Q: What does RPBE//rev-vdW-DF2 give for the reaction Mo(CH2CHCH2)Cp(CO)2* → Mo(CH2CHCH2)Cp(CO)* + CO* on Mo(111) (remark: this method puts whole depositions too far uphill; an adsorbate's ring lies on the surface, and has nearly left its metal)?
A: The energy change of the surface reaction, each species adsorbed on its own is -0.38 eV.

Task: estimate the r²SCAN result for Si-doped InAlP2 (P-4m2, 6.25% of In sites substituted, 6.8×10²⁰ cm⁻³) (ordered alloy, periodic array of neutral dopants, at the undoped r2SCAN lattice, no spin-orbit coupling) (remark: not checked against measurements).
Answer: host-core-aligned shift of the valence band maximum (VBM) with doping -0.050 eV, VBM spectral weight 95 %, Si-projected weight of the valence-band edge 0.3 %, shift of the conduction band minimum on doping, referenced to the host atomic cores -0.079 eV, fraction of spectral weight preserved at the conduction band edge 94 % and Si character of the CBM 4.5 %

Q: What does HSE06 on r2SCAN geometries give for an O atom (bonded to 3 Ga; 3.31 Å from the defect) at an O vacancy holding two H (charge 0; as two H on metals; the missing O was bonded to 2 Ga and 2 Zn; nearest metals Ga at 2.2 Å, Ga at 2.4 Å, Zn at 2.5 Å, Zn at 2.6 Å and Ga at 3.6 Å) in a-GaZnO (Ga:Zn = 2:1) (remark: such values missed their lab check; a learned potential made the glass)?
A: The ¹⁷O QCC (C_Q) is 5.64 MHz.

Task: estimate the optB88-vdW//rev-vdW-DF2 result for the Al(iPrAMD)Cl2 adsorbate on (110)-oriented NiAl with a mixed Al–Ni outermost layer (iPr-amd: N,N'-diisopropylacetamidinate) (remark: the same calculation in rev-vdW-DF2 missed its lab check on binding energies).
Answer: adsorption Gibbs free energy ΔG_ads(T, p) at T = 200 °C and p = 10 Pa, harmonic approximation 0.25 eV

Q: What does B2GP-PLYP-D3(BJ)//ωB97X-D3(BJ) give for the gas-phase dissociative electron attachment e⁻ + TePhCl → TePh⁻ + Cl (remark: not checked against measurements)?
A: The thermodynamic energy threshold E_thr at 0 K is 0.49 eV.

Task: estimate the r2SCAN-D4//ωB97X-D3(BJ) result for the gas-phase dissociation Ti(GeH3)(NMe2)3 → Ti(NMe2)3 + GeH3 (remark: not checked against measurements).
Answer: 0 K bond dissociation energy 2.55 eV

Q: What does TASK give for an O vacancy with added Cl near the HfO2/Si(001) interface (0.3 Å into the amorphous HfO2 from interface 1, the upper (001) face of Si against HfO2) (remark: one site in one model; shallow levels aren't counted; the defect moves or rebonds away from this site; includes a wider rearrangement of the stack)?
A: The stable charge state throughout the Si band gap is 1 e.

Task: estimate the PBE0-D3(BJ)//ωB97X-D3(BJ) result for the reactant complex of the gas-phase ligand exchange MoO2I2 + Al(N(CH3)2)3 → MoO2(N(CH3)2)I + Al(N(CH3)2)2I (singlet) (remark: not checked against measurements).
Answer: enthalpy at 298 K with respect to the infinitely separated reactants -125.0 kJ/mol

Q: What does binary-encounter-Bethe (BEB) theory on Hartree-Fock orbitals with an ωB97M-V threshold give for gaseous SrCl2 (name: strontium dichloride) (remark: this method missed its lab check)?
A: The peak electron-impact TICS is 11.1 Å².

Q: What does r²SCAN give for In-site Al adjacent to In-site Mo in bixbyite indium oxide (in its lowest form at each charge) (remark: the supercell may bias an open shell's anisotropy; not checked against measurements)?
A: The lowest eigenvalue of the elastic dipole tensor in charge state +1, with the Fermi level at the VBM (positive for lattice expansion) is -18.0 eV, the intermediate principal value of the elastic dipole tensor (positive = expansive) for charge state +1, Fermi level at the VBM is -15.7 eV and the elastic dipole tensor, max. principal value (q = +1, EF at VBM, > 0 for expansion) is -14.7 eV.

Q: What does r²SCAN give for a Zn atom (bonded to 3 O; 3.52 Å from the defect) at an O vacancy holding two H (charge +2; as one H on metal and a hydroxyl; the missing O was bonded to 4 Zn; nearest metals Zn at 1.9 Å, Zn at 1.9 Å, Zn at 2.3 Å, Zn at 2.9 Å and Zn at 3.1 Å) in a-GaZnO (Ga:Zn = 1:5) (remark: not checked against measurements; a learned potential made the glass; without the cell's charged background, about 0.2 eV higher per unit of positive charge; with the core hole its sign may differ)?
A: The ΔEB(Zn 1s, initial state) with respect to the pristine-film Zn average is 0.75 eV and the Zn 1s binding energy shift in the initial-state approximation, relative to the same atom without the defect is -0.05 eV.

Task: estimate the HSE06-D3(BJ)//r2SCAN+rVV10 result for the reaction F* + H* → HF(g) (recombinative desorption) at the two atoms of one dimer (Ge-F and Ge-H) on otherwise Cl-covered Si(001)-2×1 (2.36 nm² cell) (remark: not checked against measurements).
Answer: ΔE_rxn (to separated products) 1.62 eV, reaction energy to the bound products, pre-desorption 1.32 eV and desorption energy of the gas-phase product 0.30 eV

Task: estimate the r²SCAN result for an O atom (bonded to 1 In and 4 Zn at 1.96 to 2.60 Å) in amorphous multicomponent oxide with In, Ga and Zn cations in a mole ratio of 1:3:6 (defect-free, quenched sample 5) (remark: such values missed their lab check; a learned potential made the glass).
Answer: ¹⁷O QCC (C_Q) 1.35 MHz and electric-field-gradient (EFG) asymmetry η 0.67

Q: What does HSE06 give for Y on Al's site next to a vacancy of N in wurtzite AlN in P63mc (in its lowest form at each charge) (remark: not checked against measurements)?
A: The lowest eigenvalue of the elastic dipole tensor in charge state +1, with the Fermi level at the VBM (positive for lattice expansion) is 8.4 eV, the intermediate principal value of the elastic dipole tensor (positive = expansive) for charge state +1, Fermi level at the VBM is 11.7 eV and the elastic dipole tensor, max. principal value (q = +1, EF at VBM, > 0 for expansion) is 15.6 eV.

Task: estimate the HSE06 on r2SCAN geometries result for an O atom (bonded to 1 In and 2 Ga; to 1 In and 3 Ga without the defect; 2.75 Å from the defect) at an O vacancy holding one H (charge -1; as H on metal; the missing O was bonded to 1 In and 2 Ga; nearest metals Ga at 1.7 Å, In at 1.9 Å, Ga at 2.1 Å, Ga at 3.1 Å and Ga at 3.6 Å) in a-InGaO (In:Ga = 1:5) (remark: such values missed their lab check; a learned potential made the glass; metals trap two of the electrons, and in HSE06 such forms are almost never as stable as charge +1).
Answer: ¹⁷O QCC (C_Q) 4.54 MHz

Q: What does harmonic transition-state theory on optB88-vdW//rev-vdW-DF2 give for the surface reaction CHCCHCHCCH2C_ads → CHCCHCHC_ads + CH2C_ads over Ir(100) (remark: the same calculation in rev-vdW-DF2 missed its lab check on barriers)?
A: The log10 of the rate constant of the forward reaction in s⁻¹ at 200 °C is 2.8, the log10 of the rate constant of the forward reaction in s⁻¹ at 300 °C is 4.7, the log10 of the rate constant of the forward reaction in s⁻¹ at 400 °C is 6.1 and the log10(k_rev/s⁻¹) at 300 °C, per site at unit coverages is 5.4.